Calculated properties

crystal, symmetry, case, theory, result, measured
tetragonal Mo₂CuRh, I4/mmm, -, LDA (VWN), density of states within about 0.2 eV of the Fermi level 1.130 states/eV per atom; mean Fermi velocity 3.320 10⁵ m/s, -
cubic IrIn₂, Fm3̄m, -, PBEsol, density of states within about 0.2 eV of the Fermi level 0.487 states/eV per atom; mean Fermi velocity 8.302 10⁵ m/s; shear modulus (Hill average) 35.46 GPa; Young's modulus (Hill average) 96.98 GPa; elastic constant C11 166.9 GPa; elastic constant C12 99.62 GPa, -
W3Ir, Pm-3n, -, PBEsol, density of states within about 0.2 eV of the Fermi level 0.944 states/eV per atom; shear modulus (Hill average) 143.1 GPa; Young's modulus (Hill average) 376.0 GPa; elastic constant C11 643.6 GPa; elastic constant C12 183.9 GPa; elastic constant C44 103.1 GPa, -
orthorhombic ordered Zr₃Mo₀.₅W₁.₅, Amm2, -, PBEsol, lowest optical phonon at the zone centre (negative if imaginary) 60.99 cm⁻¹, -
orthorhombic Ca₂RhSi, Amm2, -, OFR2, density of states within about 0.2 eV of the Fermi level 0.514 states/eV per atom; mean Fermi velocity 3.990 10⁵ m/s, -
triclinic AlPO₂S₂, P1, -, DD-RSH-CAM, computed smallest direct gap 6.322 eV, -
ZrMoSi2, Pmc21, -, r2SCAN, formation energy -0.50 eV per atom, -
lithium niobate-type magnesium metatitanate, -, -, r2SCAN, elastic constant C13 101.4 GPa; elastic constant C33 286.6 GPa; elastic constant C44 82.74 GPa; Poisson's ratio (Hill average) 0.280; longitudinal speed of sound in a polycrystal 8.814 km/s; transverse speed of sound in a polycrystal 4.876 km/s, "MgTiO3 (ilmenite structure, R-3): longitudinal speed of sound = 8.38 km/s (polycrystal), transverse speed of sound = 4.49 km/s (polycrystal)"
orthorhombic ordered Ga₀.₅Al₀.₅N, Pmmn, at 2 GPa, r2SCAN, volume 8.8 Å³ per atom, -
monoclinic Ca₂TaN₃, C2/c, -, HSEsol, mean electron effective mass 0.48 electron masses, -
tetragonal Sc₃IrRuTl, I4/mmm, -, HSE06, volume 18.6 Å³ per atom, -
orthorhombic LuAu₄In, Cmmm, -, PBEsol, "density of states within about 0.2 eV of the Fermi level 0.329 states/eV per atom; shear modulus (Hill average) 35.56 GPa; Young's modulus (Hill average) 97.62 GPa; Drude plasma energy (mean over directions) 5.274 eV; resistivity times mean free path, ρλ (mean over directions) 14.07 10⁻¹⁶ Ω m²; Poisson's ratio (Hill average) 0.372", -
Rb2NaLiZn2O4, Cm, -, PBE0-1/3+SOC, computed band gap 4.81 eV, -
WAlS4, Cmmm, -, SOGGA, computed band gap 0.00 eV, -
cubic Mg₂GeSe₄, Fd3̄m, -, SevenNet-0+D3(BJ) (machine-learned potential), volume 23.1 Å³ per atom, -
orthorhombic TaTiN₂, Pmn2₁, -, PBEsol+DMFT, computed band gap 0.00 eV, -
L21 MnPd₂In, -, -, r2SCAN, lowest optical phonon at the zone centre (negative if imaginary) 113.6 cm⁻¹, -
h-magnesia, -, biaxially strained by +0.75% in the (112̄0) plane, PBEsol on HSE06 bands+SOC, "electron mobility at 300 K (mean over directions) 248.1 cm²/(V s); electron mobility at 300 K (in the strained plane, on average) 242.0 cm²/(V s); electron mobility at 300 K (normal to the strained plane) 260.4 cm²/(V s)", "unstrained MgO (rocksalt, Fm-3m): electron mobility = 10 cm²/(V s) (300 K, Hall mobility)"
tetragonal Fe₄Ni₅, I4/mmm, -, PBEsol, formation energy -0.03 eV per atom, -
orthorhombic TiGaSi, Cmcm, -, MN15-L, density of states within about 0.2 eV of the Fermi level 0.467 states/eV per atom, -
orthorhombic Ag₂HgSnS₂Se₂, Fmm2, -, r2SCAN, volume 26.4 Å³ per atom, -
orthorhombic Cs₂SeF₂Br₂Cl₂, Fmmm, -, r2SCAN, mean electron effective mass 0.72 electron masses, -
TiMnCoSn, F-43m, "+3% biaxial strain in the (001) plane, other dimensions held", PET-OMat-S (machine-learned potential), "energy relative to the unstrained cell 27.58 meV/atom; mean in-plane stress, positive in tension 9.771 GPa", -
Ga3Al2As5, I-4m2, -, PBEsol, volume 22.8 Å³ per atom, -